Calculated properties

r2SCAN+U gives suzukiite (VBaSi2O7) an isochoric specific heat at 298 K of 0.520 J/(g K).

r2SCAN+rVV10 gives K5CuSb2 (space group R-3m) an isochoric specific heat at 298 K of 0.388 J/(g K).

r2SCAN+U gives alpha-CrPO4-type SrCo2FeP3O12 an isochoric specific heat at 298 K of 0.584 J/(g K).

r²SCAN predicts that magnesium indium rhodium oxide (MgInRhO4) (space group P4122) has an isochoric specific heat at 298 K of 0.426 J/(g K).